1. Ho3O3(AsO4) (C2/m): r²SCAN compression modulus 126 GPa
2. CaMgNH (Pmmn): r²SCAN net magnetization 0.0 μB/atom
3. ZrMoGe (I4/mmm): GGA-PBEsol D_calc 8.31 g/cm³, electronic density of states at the Fermi level N(E_F) 0.57 per eV per atom
4. Ca3Zr2Ta2O12 (P-1): HSE computed min. direct gap 4.79 eV, computed band gap including spin-orbit coupling 4.74 eV
5. V2NiSi (P42/mmc): r²SCAN D_calc 6.48 g/cm³, atomization energy per atom 5.11 eV/atom, electronic density of states at the Fermi level N(E_F) 0.709 per eV per atom
6. CdZnAs4 (F222): r2SCANh computed min. direct gap 1.72 eV, computed band gap including spin-orbit coupling 1.17 eV, D_calc 5.68 g/cm³, ΔE vs. competing phases 39 meV per atom
7. Ni2Rh3O8 (R-3m): r2SCAN+U E_form -0.9 eV/atom
8. K2HgSiO4 (I-4): r²SCAN (remark: with spin-orbit coupling) ΔE vs. competing phases 41 meV per atom
9. LiAuAl2 (Fm-3m): r²SCAN E_form -0.4 eV/atom
10. ScCo2In (Pmma): r²SCAN (remark: the magnetic order is undecided) maximum atomic magnetic moment μ_max 1.90 μ_B, μ_0M_s 0.00 T, Fermi-level spin polarization magnitude 0.00 %, energy gain of the FM state over the most stable alternative spin configuration -1 meV per magnetic atom
11. Mg2CdAs2 (Fdd2), carriers: both: HSE06 with spin-orbit coupling where it matters, over all directions electron band mass 0.10 m_e
12. beryllium silicate (Be2SiO4) (R-3), temperature: 300, grain: 1000: r²SCAN phonon thermal conductivity along the c axis at 300 K from r2SCAN Boltzmann transport calculations 80.73 W m-1 K-1